Calculated properties

| formula | space group | functional | result |
|---|---|---|---|
| As$_{3}$Cu$_{2}$SbSn$_{2}$ | C2, no. 5 | r²SCAN | mass density 5.879 g/cm3; mean nearest-neighbor separation 2.450 Å; a-axis length 12.95 Å; b 5.875 Å; c-axis lattice parameter 5.816 Å; β (conventional cell) 114.8 deg |
| Rh4Pt5 | I4/mmm | r²SCAN | average volume per atom 14.6 A^3/atom |